[MACE-MPA-0 (machine-learned potential)] Co5Y (space group P6/mmm), -1% biaxial strain in the (10-10) plane: energy difference ΔE with respect to the unstrained lattice = 1.953 meV atom⁻¹, half-trace of the in-plane stress tensor (compression negative) = -2.271 GPa
[GFN1-xTB (tight binding)] zinc-blende SiGe (space group F-43m), +0.5% biaxial strain in the (001) plane: energy difference ΔE with respect to the unstrained lattice = 0.426 meV atom⁻¹, half-trace of the in-plane stress tensor (compression negative) = 0.573 GPa
[PET-MAD-S 1.6 (machine-learned potential)] Mg5Hg3 (space group P63/mcm), +3% shear strain between [1-100] and [11-20]: energy difference ΔE with respect to the unstrained lattice = 1.637 meV atom⁻¹, shear stress τ = 0.789 GPa
[r2SCAN] TiHf2GeO8 (space group Cm), +1% biaxial strain in the (001) plane, other dimensions held (remark: doubtful): energy difference ΔE with respect to the unstrained lattice = 2.985 meV atom⁻¹
[PET-OMat-S (machine-learned potential)] Zn6WTi (space group P4/mmm), +3% biaxial strain in the (001) plane: energy difference ΔE with respect to the unstrained lattice = 14.03 meV atom⁻¹, half-trace of the in-plane stress tensor (compression negative) = 4.712 GPa
[GFN1-xTB (tight binding)] WS2 (space group P63/mmc), +3.6% biaxial strain in the (0001) plane, other dimensions held: energy difference ΔE with respect to the unstrained lattice = 31.42 meV atom⁻¹, half-trace of the in-plane stress tensor (compression negative) = 7.649 GPa
[CHGNet 0.3.0 (machine-learned potential)] spinel ZnIn2O4 (space group Fd-3m), -1% uniaxial strain along [111]: energy difference ΔE with respect to the unstrained lattice = 0.485 meV atom⁻¹, σ (uniaxial, tension positive) = -1.146 GPa
[PET-OMAD-S (machine-learned potential)] Sn2Si3CGe4 (space group R3m), +1.5% biaxial strain in the (0001) plane: energy difference ΔE with respect to the unstrained lattice = 4.514 meV atom⁻¹, half-trace of the in-plane stress tensor (compression negative) = 2.188 GPa
[PBE] SnSiO4 (space group C2221), +0.8% uniaxial strain along [100]: energy difference ΔE with respect to the unstrained lattice = 0.007 meV atom⁻¹, σ (uniaxial, tension positive) = 0.179 GPa
[PBEsol] HfSe2, 2D sheet, -0.8% biaxial strain in its plane: energy difference ΔE with respect to the unstrained lattice = 1.504 meV atom⁻¹, average in-plane stress (tensile positive) = -0.727 N/m
[PET-OMat-S (machine-learned potential)] Al3Ga2PSb4 (space group R3m), +1% biaxial strain in the (0001) plane: energy difference ΔE with respect to the unstrained lattice = 1.890 meV atom⁻¹, half-trace of the in-plane stress tensor (compression negative) = 1.075 GPa
[SevenNet-l3i5 (machine-learned potential)] AlInSb2 (space group Pmn21), +1.5% biaxial strain in the (100) plane, other dimensions held: energy difference ΔE with respect to the unstrained lattice = 4.141 meV atom⁻¹, half-trace of the in-plane stress tensor (compression negative) = 1.295 GPa
[PBE] In2Sc5N7 (space group I4/mmm), -0.75% uniaxial strain along [001]: energy difference ΔE with respect to the unstrained lattice = 0.583 meV atom⁻¹, σ (uniaxial, tension positive) = -1.968 GPa
[PBEsol] AlInCu2O4 (space group R-3m), +2% uniaxial strain along [0001]: energy difference ΔE with respect to the unstrained lattice = 5.088 meV atom⁻¹
[PBEsol] cubic LaAlO3 (space group Pm-3m), +3% uniaxial strain along [110], other dimensions held: energy difference ΔE with respect to the unstrained lattice = 11.04 meV atom⁻¹, σ (uniaxial, tension positive) = 11.03 GPa
[PBE] beta-cristobalite SiO2 (space group I-42d), +1% biaxial strain in the (001) plane: energy difference ΔE with respect to the unstrained lattice = 0.127 meV atom⁻¹, half-trace of the in-plane stress tensor (compression negative) = 0.418 GPa
[PET-OMAD-S+D3(BJ) (machine-learned potential)] InGaAl2N4 (space group Cm), -0.8% biaxial strain in the (001) plane: energy difference ΔE with respect to the unstrained lattice = 1.471 meV atom⁻¹, half-trace of the in-plane stress tensor (compression negative) = -2.538 GPa
[PET-OMAD-S (machine-learned potential)] Ti2Hf3N5 (space group R-3m), +1% uniaxial strain along [0001]: energy difference ΔE with respect to the unstrained lattice = 0.813 meV atom⁻¹, σ (uniaxial, tension positive) = 2.466 GPa
[LDA] Ta3NbO10 (space group Pm), +1.2% biaxial strain in the (001) plane: energy difference ΔE with respect to the unstrained lattice = 0.863 meV atom⁻¹, half-trace of the in-plane stress tensor (compression negative) = 0.694 GPa
[SevenNet-0 (machine-learned potential)] Ga4As3Bi (space group Pmm2), -1.5% biaxial strain in the (001) plane: energy difference ΔE with respect to the unstrained lattice = 2.285 meV atom⁻¹, half-trace of the in-plane stress tensor (compression negative) = -0.959 GPa
[vdW-DF-C09] willemite-II Si3N4 (space group I-43d), +3% biaxial strain in the (001) plane: energy difference ΔE with respect to the unstrained lattice = 18.70 meV atom⁻¹, half-trace of the in-plane stress tensor (compression negative) = 10.38 GPa
[PET-OMAD-S (machine-learned potential)] GeTiO4 (space group P-421m), +1.6% biaxial strain in the (001) plane, other dimensions held: energy difference ΔE with respect to the unstrained lattice = 6.741 meV atom⁻¹, half-trace of the in-plane stress tensor (compression negative) = 6.519 GPa
[MACE-MPA-0+D3(BJ) (machine-learned potential)] In2SeS (space group Pm), -3% uniaxial strain along [100]: energy difference ΔE with respect to the unstrained lattice = 5.083 meV atom⁻¹, σ (uniaxial, tension positive) = -1.844 GPa
[GFN1-xTB (tight binding)] WZ InP, +4.5% uniaxial strain along [0001]: energy difference ΔE with respect to the unstrained lattice = 16.68 meV atom⁻¹, σ (uniaxial, tension positive) = 4.476 GPa